Simulation summary

hexagonal Ca1 I1 N1 Sr1 (P-6m2, no. 187)
functional: DFT-PBEsol
incompressibility: 51 GPa

orthorhombic Al1 Ca1 Ga1 Te4 (Ama2, no. 40)
functional: PET-OMat-S (machine-learned potential)
incompressibility: 24 GPa

orthorhombic Ba1 Ca2 S3 (Immm, no. 71)
functional: DFT-PBEsol
incompressibility: 48 GPa

trigonal Ba1 Ga2 Pd2 Sc1 (P-3m1, no. 164)
functional: hybrid DFT (HSE06)
incompressibility: 63 GPa

tetragonal ordered HgS0.25Se0.5Te0.25 (P-4m2, no. 115)
functional: PET-MAD-S 1.6 (machine-learned potential)
incompressibility: 45 GPa

hexagonal Mo3 N4 Ti1 (P-6m2, no. 187)
functional: DFT-PBEsol
incompressibility: 353 GPa

orthorhombic K2 O1 (Pnma, no. 62)
functional: MACE-MPA-0 (machine-learned potential)
incompressibility: 25 GPa

tetragonal O1 S1 Zn2 (I-42d, no. 122)
functional: MACE-MPA-0 (machine-learned potential)
incompressibility: 86 GPa

tetragonal Nb1 O6 Sr2 Ti1 (I4/m, no. 87)
functional: DFT-PBEsol
incompressibility: 179 GPa

Rh2PtCu3 (Amm2)
functional: hybrid DFT (HSE06)
incompressibility: 193 GPa

orthorhombic ordered Cd0.8Hg0.2Se0.4Te0.6 (Imm2, no. 44)
functional: DFT-PBEsol
incompressibility: 45 GPa

trigonal ordered Cd0.125Hg0.375Zn0.5Se (P3m1, no. 156)
functional: Stillinger-Weber (force field)
incompressibility: 59 GPa

trigonal Cs1 I3 Tl2 (P-3m1, no. 164)
functional: WC
incompressibility: 15 GPa

tetragonal ordered GaP0.25As0.5Sb0.25 (P-42m, no. 111)
functional: DFT-PBEsol
incompressibility: 67 GPa

trigonal O6 Pb1 Sr1 Te1 (P312, no. 149)
functional: MACE-MPA-0+D3(BJ) (machine-learned potential)
incompressibility: 81 GPa

tetragonal Co1 Ni1 Pt4 (P4/mmm, no. 123)
functional: EAM (force field)
incompressibility: 244 GPa

monoclinic Al1 Ga2 Pt3 Y6 (C2, no. 5)
functional: PET-OMat-S (machine-learned potential)
incompressibility: 78 GPa

hexagonal Ni1 Ru5 (P-6m2, no. 187)
functional: DFT-PBEsol
incompressibility: 320 GPa

Mg2TiGa (P4/mmm)
functional: DFT-PBEsol
incompressibility: 74 GPa

tetragonal Ge4 Nb1 Ti3 Zr4 (I-42m, no. 121)
functional: DFT-PBEsol
incompressibility: 143 GPa

Ca2La2Ir (P4/mmm)
functional: PET-OMat-S (machine-learned potential)
incompressibility: 40 GPa

cubic Au1 Cu4 Lu1 (F-43m, no. 216)
functional: hybrid DFT (HSE06)
incompressibility: 116 GPa

tetragonal Cr1 Cu2 Pd1 (P4/mmm, no. 123)
functional: MACE-MPA-0 (machine-learned potential)
incompressibility: 135 GPa

HfTiSi2O8 (I-4m2)
functional: DFT-PBEsol
incompressibility: 231 GPa

triclinic ordered LiSnBr0.5Cl2.5 (P1, no. 1)
functional: DFT-PBEsol
incompressibility: 17 GPa

Hf2S2SeTe (P3m1)
functional: rVV10
incompressibility: 35 GPa

monoclinic Cd1 O6 Sr5 (C2/m, no. 12)
functional: MACE-MPA-0 (machine-learned potential)
incompressibility: 86 GPa

rhombohedral Pd5 Sn1 (R32, no. 155)
functional: MACE-MPA-0 (machine-learned potential)
incompressibility: 148 GPa

tetragonal ordered In0.2Al0.8P (I-4, no. 82)
functional: SevenNet-l3i5 (machine-learned potential)
incompressibility: 75 GPa

hexagonal Ge1 N1 V2 (P63/mmc, no. 194)
functional: hybrid DFT (HSE06)
incompressibility: 196 GPa

cubic ordered Cs0.5Rb0.5VP2 (F-43m, no. 216)
functional: optB88-vdW
incompressibility: 46 GPa

Ag5SnSb (P4/mmm)
functional: PET-OMat-S (machine-learned potential)
remark: doubtful: it relaxed to a cell whose proportions differ from the given one's by over 8%
incompressibility: 68 GPa